Computed values

rev-vdW-DF2 gives the transfer of one chlorine atom from ScCl3* to the surface, leaving ScCl2*, on Al3Sc(111) (Al/Sc-terminated, 3.4 preadsorbed CH3CH(CH2)CH3/nm²) (1.16 nm² cell) (remark: the saddle has no imaginary mode on a rigid slab; the layer rearranges into a higher form than its reference, and a lower one may exist) a length of the breaking Sc-Cl bond in the transition state of 4.45 angstrom, a transition-state net Bader charge of the adsorbate of -0.50 e and a ΔZPE‡ (forward) of -0.01 eV.